Simulation summary

[DFT-r2SCAN] Mg3Ag3Ga2 (space group P-62m): field gradient Vzz (Mg) = 0.68 ×10²¹ V/m², field gradient's asymmetry (Mg) = 0.16, quadrupole coupling size (Mg) = 3.28 MHz, highest NQR line (Mg) = 0.978 MHz, field gradient Vzz (Ag) = 8.88 ×10²¹ V/m², field gradient's asymmetry (Ag) = 0.14
[DFT-r2SCAN] rhombohedral BaSeO3 (space group No. 161): electron mass (in the ab plane) = 1.0 m_e, electron mass (along c) = 0.89 m_e
[DFT-r2SCAN] cubic Ba2LaPtO6 (space group No. 225): mean Bader basin volume (Ba) = 24.0 Å³, mean Bader basin volume (La) = 16.9 Å³, mean Bader basin volume (Pt) = 11.4 Å³, mean Bader basin volume (O) = 13.7 Å³
[DFT-r2SCAN] LiMg2Pt5 (space group I4/mmm): interband ε2 (3 eV) = 12, interband ε2 (5 eV) = 5.6